Computed values

ordered Ta0.5Nb0.5P [P-6m2], pressurized to 8 GPa by PBE (remark: without LO-TO splitting) → highest zone-center phonon 416 cm⁻¹